With rev-vdW-DF2, we obtain for the reaction NiCl2* → NiCl* + Cl* on Si-terminated NiSi2(111) precovered with 15.6 Ni per nm² (1.15 nm² cell) (remark: this method missed its lab check on clean surfaces' barriers) a reaction barrier measured from the adsorbed reactant of 0.42 eV, an activation barrier for the back reaction starting from separately adsorbed products of 0.09 eV and a TS energy vs. gas-phase reactant of -3.20 eV.